Computed values

Task: estimate the r²SCAN result for N on Si's site next to a vacancy of Si in diamond cubic Si [Fd-3m] (charge +1, C3v symmetry).
Answer: average distance between the defect N and its 3 neighbouring Si atoms in a supercell of 64 lattice sites sampled at a single k-point 1.839 Å and net μ_spin 0 μB